DFT results

With DFT-r2SCAN, we obtain for InN [F-43m] a total magnetic moment per atom of 0.00 μ_B/atom.
With DFT-r2SCAN, we obtain for Ca2OBr2 [Ibam] a total magnetic moment per atom of 0.00 μ_B/atom.
Calculations on Pt15Sn14S18 [R3] with DFT-r2SCAN yield a total magnetic moment per atom of 0.00 μ_B/atom.
Calculations on CdSb2S4 [C2/m] with r2SCAN+rVV10 yield a total magnetic moment per atom of 0.00 μ_B/atom.
Calculations on IrGeAs [Pmn21] with r2SCAN+rVV10 yield a total magnetic moment per atom of 0.00 μ_B/atom.
Calculations on KNaBa2Mg2Ga2Se8 [P-4] with DFT-r2SCAN yield a total magnetic moment per atom of 0.00 μ_B/atom.
Calculations on K3C4S [P-3m1] with r2SCAN+rVV10 yield a total magnetic moment per atom of 0.00 μ_B/atom.
Calculations on ZnMn2WN4 [Pmn21] with DFT-HSE06 yield a total magnetic moment per atom of 0.00 μ_B/atom.
With DFT-r2SCAN, we obtain for YSi3O [P-3m1] a total magnetic moment per atom of 0.00 μ_B/atom.
With DFT-PBEsol, we obtain for Ga8Au2Ca [I4/mmm] a total magnetic moment per atom of 0.00 μ_B/atom.
Calculations on alpha-Ga4GeO8 with DFT-r2SCAN yield a total magnetic moment per atom of 0.00 μ_B/atom.
With DFT-r2SCAN, we obtain for MgRhB [Pnma] a total magnetic moment per atom of 0.00 μ_B/atom.
Calculations on ZnMg4Ge4Te9 [R3m] with r2SCANh yield a total magnetic moment per atom of 0.00 μ_B/atom.
Calculations on AlInTe2 [I-42d] with HSE06+D3 yield a total magnetic moment per atom of 0.00 μ_B/atom.
With r2SCAN+rVV10, we obtain for TlSbTe2 [R-3m] a total magnetic moment per atom of 0.00 μ_B/atom.
Calculations on Tm7S9 [R-3] with DFT-r2SCAN (remark: 4f moments left out) yield a total magnetic moment per atom of 0.00 μ_B/atom.
Calculations on SnSc2Te [P6_3/mmc] with r2SCAN+rVV10 yield a total magnetic moment per atom of 0.00 μ_B/atom.
With optB86b-vdW, we obtain for (SF3)(BF4) [Pnma] a total magnetic moment per atom of 0.00 μ_B/atom.
With DFT-PBEsol, we obtain for MoZrHf2O [P4/mmm] a total magnetic moment per atom of 0.00 μ_B/atom.
With r2SCAN+U, we obtain for Al2CoBO6 [Pnma] a total magnetic moment per atom of 0.00 μ_B/atom.
With DFT-r2SCAN, we obtain for Fe3MnGe6 [P-4c2] a total magnetic moment per atom of 0.07 μ_B/atom.
Calculations on FeBe4Si [F-43m] with DFT-r2SCAN yield a total magnetic moment per atom of 0.00 μ_B/atom.
With r2SCAN+rVV10, we obtain for BiSb3Te6 [R3m] a total magnetic moment per atom of 0.00 μ_B/atom.
With DFT-r2SCAN, we obtain for AuPd2Ba2 [Cmcm] a total magnetic moment per atom of 0.00 μ_B/atom.
Calculations on SnZnBaAs [I4/mmm] with r2SCAN+rVV10 yield a total magnetic moment per atom of 0.00 μ_B/atom.
With r2SCAN+rVV10, we obtain for HfEr2S5 [Pbam] (remark: 4f moments left out) a total magnetic moment per atom of 0.00 μ_B/atom.
Calculations on Fe4Co3Sn [R-3m] with DFT-r2SCAN yield a total magnetic moment per atom of 2.17 μ_B/atom.
With DFT-r2SCAN, we obtain for Ba3BN3 [Pmma] a total magnetic moment per atom of 0.00 μ_B/atom.
Calculations on Co4Be16Al3 [P-43m] with DFT-r2SCAN yield a total magnetic moment per atom of 0.00 μ_B/atom.
With DFT-r2SCAN, we obtain for Zn3BeSi2O8 [C2] a total magnetic moment per atom of 0.00 μ_B/atom.
Calculations on Tl3SbS3 [R3m] with r2SCAN+rVV10 yield a total magnetic moment per atom of 0.00 μ_B/atom.
With r2SCAN+rVV10, we obtain for Mg3As2 [Fdd2] a total magnetic moment per atom of 0.00 μ_B/atom.